Computed values

r²SCAN run on (010) BiTaO₄ surface in Cm, 5.9 Å film finished: E_vac − E_CBM = 2.3 eV
rSCAN run on (001) YAgSe₂ surface in P-42₁m, 8.6 Å film finished: E_vac − E_CBM = 3.5 eV
r²SCAN+rVV10 run on (100) SrO₂ surface in Immm, 10.5 Å film finished: E_vac − E_CBM = 1.3 eV
PBEsol+D3 run on (100) BeZn₂Te₃ surface in Imm2, 6.3 Å film finished: E_vac − E_CBM = 3.6 eV
HSE06 run on (010) LuHOSe surface in P2₁/m, 5.8 Å film finished: E_vac − E_CBM = 2.2 eV
PBEsol run on Mg4ZnSe5 in I-4m2, (100) surface, 8.3 Å film finished: E_vac − E_CBM = 3.7 eV
LDA run on YBr₃ in R-3, two-dimensional structure, 4 layers finished: E_vac − E_CBM = 3.8 eV
PBEsol run on BaYNO in Pca21, (010) surface, 8.4 Å film finished: E_vac − E_CBM = 1.0 eV
TM run on ZnTeMoO6 in P21212, sheet, 2 layers finished: E_vac − E_CBM = 4.7 eV
LDA run on (110) Ga₂AsBi surface in I-42d, 19.1 Å film finished: E_vac − E_CBM = 4.5 eV
LDA run on (001) ordered Sc₀.₇₅In₀.₂₅N surface in Pmmn, 12.7 Å film finished: E_vac − E_CBM = 4.5 eV
optB88-vdW run on LiAlP₂S₆, two-dimensional structure finished: E_vac − E_CBM = 3.5 eV
PBEsol run on (100) K₂CdCl₄ surface in C2/m, 5.7 Å film finished: E_vac − E_CBM = 2.1 eV
HISS run on Mo3S2Se4, neutral Se vacancy (site 1 of 4) in a sheet, 27-atom cell (remark: doubtful) finished: E_vac − E_CBM = 4.2 eV
LDA run on (010) ordered CdS₀.₄Se₀.₂Te₀.₄ surface in Cm, 8.7 Å film finished: E_vac − E_CBM = 4.3 eV
PBEsol run on Pt2S3Se, neutral S vacancy (site 1 of 3) in a sheet, 36-atom cell (remark: doubtful) finished: E_vac − E_CBM = 4.9 eV
r²SCAN run on FrCdP in P4/nmm, (101) surface, 8.0 Å film finished: E_vac − E_CBM = 2.9 eV
WC run on PbSnS2 in C2/m, (010) surface, 16.4 Å film (remark: doubtful: the cells may differ in a second way, such as a distortion that only some of them made, so their differences needn't come from the stated change) finished: E_vac − E_CBM = 3.5 eV
HISS+SOC run on (010) ordered Cd₀.₂₅Zn₀.₇₅Te surface in Cm, 10.9 Å film finished: E_vac − E_CBM = 3.2 eV
HSE06 run on (11-20) FrK₂H₃ surface in P-3m1, 6.2 Å film finished: E_vac − E_CBM = 0.9 eV
r²SCAN run on K3OBr in P4/mbm, (100) surface, 10.9 Å film finished: E_vac − E_CBM = 0.6 eV
r²SCAN+D3(BJ) run on ZrTi₂Sn₂S₁₀ in C2/m, two-dimensional structure, 1 layer finished: E_vac − E_CBM = 5.8 eV
BEEF-vdW run on CdS in P42/mnm, (100) surface, 10.6 Å film finished: E_vac − E_CBM = 4.6 eV [experimental value: CdS (P63mc): electron affinity 4.5 eV]
r²SCAN+rVV10 run on (010) LiMnF₄ surface in P2₁/c, 4.6 Å film finished: E_vac − E_CBM = 5.2 eV
WC run on (11-20) Ca₂AuO₂Br surface in R-3m, 5.7 Å film finished: E_vac − E_CBM = 1.5 eV
r²SCAN run on (010) YHOS surface in P2₁/m, 7.7 Å film finished: E_vac − E_CBM = 2.0 eV
AM05 run on (11-20) CsInBiH surface in P3m1, 4.8 Å film finished: E_vac − E_CBM = 2.2 eV
HSE06 run on Ag2SnSSe2 in Cmc21, (010) surface, 7.2 Å film finished: E_vac − E_CBM = 4.4 eV
r²SCAN run on KLi2F3 in I4/mmm, (100) surface, 3.8 Å film finished: E_vac − E_CBM = 0.7 eV
r²SCAN run on Sr4CaO5 in I4/m, (110) surface, 22.6 Å film (remark: doubtful: two programs disagree under PBEsol) finished: E_vac − E_CBM = 0.8 eV
PBEsol run on (001) ordered Si₀.₅Sn₀.₅ surface in P4₃22, 8.9 Å film, hydrogen-capped finished: E_vac − E_CBM = 3.7 eV
HSE06@PBE run on ordered PbS₀.₅Te₀.₁₂₅Se₀.₃₇₅, two-dimensional structure (remark: doubtful) finished: E_vac − E_CBM = 2.8 eV